Task: estimate the PBEsol on HSE06 geometries result for In on Ga's site next to a vacancy of N in wurtzite GaN in P63mc (charge 0, spin 1/2, about Cs symmetry, nucleus: Ga with 3 N at 1.95 Å, with the most spin).
Answer: C_Q(⁶⁹Ga) 27.7 MHz and site spin magnetisation (Voronoi-cell integration) 0.200 electrons